DFT results

## Ba4As2Se (I-42d)
r²SCAN+rVV10 results
total magnetic moment per atom: 0.00 μB per atom

## Li6Pd5As (C2/m)
r²SCAN results
total magnetic moment per atom: 0.00 μB per atom

## Ac2Nb2O7 (Fd-3m)
r²SCAN results
total magnetic moment per atom: 0.18 μB per atom

## Ca2Bi2TeI2 (R-3m)
HSE06+D3 results
total magnetic moment per atom: 0.00 μB per atom